Ga₂O₃ (amorphous), Ga atom (bonded to 5 O; 2.90 Å from the defect) at interstitial H (charge -1; as a hydroxyl; nearest metals Ga at 2.4 Å, Ga at 2.5 Å, Ga at 2.7 Å, Ga at 2.9 Å and Ga at 3.2 Å); r²SCAN (remark: such values missed their lab check; a learned potential made the glass; metals trap two of the electrons; includes a lasting rearrangement of the glass); ⁷¹Ga quadrupolar coupling constant C_Q -15.4 MHz; electric-field-gradient (EFG) asymmetry η 0.47
MoF₆* → MoF₅* + F* over Si-terminated tetragonal MoSi₂(112) in the presence of 6.5 CH₃ per nm², A = 1.24 nm²; optB88-vdW//rev-vdW-DF2 (remark: the same calculation in rev-vdW-DF2 missed its lab check on clean surfaces' barriers; the surface itself rearranges; the layer rearranges into a higher form than its reference, and a lower one may exist; the layer has a lower arrangement that the search missed; the saddle has no imaginary mode on a rigid slab; may include a further rebuilding of the surface; the saddle is mainly another motion than the bond's breaking); activation energy from the adsorbed reactant 0.49 eV
iridium(111) carrying a quarter monolayer of oxygen in fcc hollows, (2×2), band of the antisymmetric C-H stretch of CH3 bonded to C (2 modes per cell) at the reacting site after the step Ru(EtCp)2 → C14H17Ru* + H* (Ru(EtCp)2 dissociates at a C-H bond of an ethyl's CH3), simulation cell of 1.0 nm²; rev-vdW-DF2 (remark: the product may have lower forms); mean length of the bonds involved in the stretch 1.103 Å
ZnEt2 adsorbed on bare β-Si3N4(10-10), undissociated, 0.76 molecules/nm²; HSE06-D3//r2SCAN+rVV10 (remark: not checked against measurements; at best metastable, as a reacted form is lower in r2SCAN+rVV10); adsorbate binding energy Eb (more negative = stronger binding) -1.70 eV